DFT results

## CsCu$_2$Sc$_3$Te$_6$ (C2/m, no. 12), electron transport
r2SCAN + spin-orbit coupling results
remark: The undoped crystal's own electrons and holes change the coefficient by 10 μV/K or more up to 10¹⁹ per cm³ at 300 K, up to 10²⁰ at 600 K and up to 10²⁰ at 900 K, and the second set's often at heavier doping and lower temperature too. Those values, of which some even have their sign reversed, hang on the gap, and on giving electrons and holes the same relaxation time. r2SCAN usually makes a gap too narrow. HSE06 gives these bands a gap of 0.47 eV
Seebeck coefficient (1e+18 cm⁻³ doping, 900 K): 11 uV/K
Seebeck coefficient (1e+19 cm⁻³ doping, 900 K): -5 uV/K
Seebeck coefficient (1e+20 cm⁻³ doping, 900 K): -135 uV/K
Seebeck coefficient (1e+21 cm⁻³ doping, 900 K): -117 uV/K

## silver gallate (R3m, no. 160)
r²SCAN results
largest electronic linear electro-optic coefficient r^el: 3.58 pm/V

## Ba$_3$In$_4$O$_9$ (R32, no. 155)
r²SCAN results
pressure derivative of the highest mode frequency: 9.8 cm-1/GPa
mode Grüneisen parameter γ(ω$_{max}$): 1.75
lowest mode Grüneisen parameter γ$_i$, excluding modes below 50 cm-1: 0.7
modulus of volume elasticity: 121 GPa

## Gd$_3$AlO$_6$ (Cmc2$_1$, no. 36)
r2SCAN and HSE06 results
ε$_s$: 14.3